First-principles data

compound & space group & case & theory & remark & result & experiment \\
\hline
Cu3Au-type VIr$_{3}$ & - & Ga substituting for Ir, site fraction 1/24 & DFT-PBEsol & - & density of states within about 0.4 eV of the Fermi level 0.715 states/eV per atom & - \\
PtPd6Ag & P4/mmm & neutral Pt-on-Pd antisite (next to 2 Ag, 8 Pd and 2 Pt), 32-atom cell & MGGAC & - & density of states within about 0.4 eV of the Fermi level 1.380 states/eV per atom & - \\
InGa7As3Sb5 & Pm & neutral Sb vacancy (site 2 of 5), 32-atom cell, from the pure elements & PET-OMat-S (machine-learned potential) & - & formation energy 1.76 eV & - \\
CoNi$_{4}$ & I4/m & - & DFT-PBEsol & without LO-TO splitting & highest zone-center phonon frequency 276 cm⁻¹ & - \\
(010) double perovskite Sr$_{2}$CeIrO$_{6}$ surface & - & thickness t = 5.8 Å & DFT-PBEsol & - & ionization potential 3.98 eV & - \\
(101) MnFe$_{2}$F$_{8}$ surface & I$\bar{4}$2m & thickness t = 8.7 Å & LDA+U & not the ground state & net magnetic moment 1.36 μB per atom & - \\
(100) CePtSi surface & I4$_{1}$md & thickness t = 4.1 Å & GAM & - & density of states within about 0.2 eV of the Fermi level 5.377 states/eV per atom & - \\
K$_{2}$IBr$_{3}$ & C2/m & - & DFT-PBEsol & - & calculated band gap 1.91 eV & - \\
WMo3Se8 & Imm2 & neutral W-on-Mo antisite (site 2 of 2), 24-atom cell, from the pure elements & DFT (r2SCAN) & doubtful: it includes the strain energy of another functional's geometry & formation energy 0.41 eV & - \\
CdHg3ZnS5 & Cm & neutral S vacancy (site 2 of 5), 30-atom cell, from the pure elements & OFR2 & doubtful: it includes the strain energy of another functional's geometry & formation energy 1.64 eV & - \\
Zr$_{5}$TaGe$_{4}$ & P4/m & Si substituting for Ge, site fraction 1/12 & hybrid DFT (HSE06) & doubtful: it includes the strain energy of another functional's geometry & substitution energy -0.17 eV & - \\
Al$_{4}$Hf$_{2}$ZrC$_{6}$ & R3m & neutral C-site vacancy (site 1 of 6), supercell size: 52 atoms & hybrid DFT (HSE06) & - & density of states within about 0.4 eV of the Fermi level 0.122 states/eV per atom & - \\
Ti$_{3}$FeS$_{6}$ & P$\bar{3}$1c & neutral Fe-on-Ti antisite (site 2 of 2), supercell size: 40 atoms & DFT (r2SCAN) & - & mean outward shift of the defect site's first shell of neighbours 0.012 Å; largest shift of a host atom 0.166 Å & - \\
Ta5Mn4Fe & P4/mmm & (110) surface, 4.3 Å film & DFT (r2SCAN) & doubtful & work function 4.52 eV & - \\
Sr$_{4}$Zn$_{3}$Ga & Pmm2 & neutral Zn-site vacancy (site 1 of 3), supercell size: 32 atoms & rev-vdW-DF2 & - & density of states within about 0.4 eV of the Fermi level 0.815 states/eV per atom & - \\
Sr$_{2}$Ca$_{6}$SiGe$_{3}$ & Pm & - & DFT (r2SCAN) & - & calculated band gap 0.67 eV & - \\
Sr$_{2}$VNbO$_{6}$ & C2/m & Lu substituting for Sr, site fraction 1/6 & hybrid DFT (HSE06) & - & density of states within about 0.4 eV of the Fermi level 0.040 states/eV per atom; spin polarisation near the Fermi level 82.48 %; net spin moment of the cell 7 μB; largest spin moment on one atom 1.917 μB & - \\
VPt$_{2}$S$_{6}$ & P$\bar{3}$m1 & Sb substituting for vanadium, site fraction 1/4 & M06-SX & - & net spin moment of the cell 3.778 μB; largest spin moment on one atom 1.505 μB & - \\
RbKPt2O4 & Amm2 & (010) surface, 9.5 Å film & DFT (r2SCAN) & doubtful & work function 3.62 eV & - \\
NbSn$_{2}$S$_{4}$Se$_{2}$ & C2/m & neutral S-site vacancy (next to 3 Sn), supercell size: 27 atoms & r2SCAN+D3(BJ) & - & mean outward shift of the defect site's first shell of neighbours 0.034 Å; largest shift of a host atom 0.552 Å & - \\
In$_{8}$P$_{5}$As$_{3}$ & Cm & Pb substituting for In (site 5 of 6), site fraction 1/16 & DFT-PBEsol & - & calculated gap between filled and empty levels 0.000 eV & - \\
La$_{2}$Cu$_{3}$ZnAl$_{4}$ & P$\bar{4}$m2 & neutral Al-site vacancy (site 2 of 3), 30-atom supercell, elemental reference states & DFT-PBEsol & - & formation energy 2.32 eV & - \\
Pd & Fm-3m & (311) surface, 5.8 Å film & vdW-DF-C09 & - & work function 5.01 eV & Pd (Fm-3m): work function 4.97 eV (after 1000 h outgassing at 900 K, photoelectric) \\
(010) MgSbSe$_{2}$I surface & C2/m & thickness t = 8.1 Å & HISS+SOC & - & ionization potential 6.37 eV & - \\